First-principles data

amorphous SiO2 with 4.1 Si-CH3 per nm², C atom (in a molecule with no bond to the surface; bonded to 2 C and S) of intact adsorbed PhSH, coverage 0.69 per nm² by r2SCAN ΔSCF on r2SCAN+rVV10 geometries (remark: its lab check passed, but had no case like this; one small patch, and a learned potential made the glass) -> carbon 1s ionisation energy referred to the adsorbate-free surface's vacuum level after calibration against a single measured line 290.10 eV
(0001) face of ruthenium with 25% of its hcp hollows filled by oxygen in a 2×2 superstructure, C atom (in CH3Ga; bonded to 3 H and Ga) of reacted GaMe3 (split into CH3Ga (on Ru) and 2 × CH3 (on Ru)), θ = 0.99 nm⁻² by PBEsol ΔSCF on r2SCAN+rVV10 geometries (remark: its lab check passed, but had no case like this; other products may be lower) -> binding energy E_b of the carbon 1s level with respect to the Fermi energy after calibration to one experimental line 283.76 eV